Computed values

SrAu2Zn (Pnma); r2SCAN; magnitude of the Au quadrupole coupling constant: 284 MHz; highest ν$_{NQR}$(Au): 157 MHz
In$_{3}$Au$_{2}$Hf$_{3}$ (P$\bar{6}$2m); r2SCAN; magnitude of the Au quadrupole coupling constant: 23.7 MHz; highest ν$_{NQR}$(Au): 11.9 MHz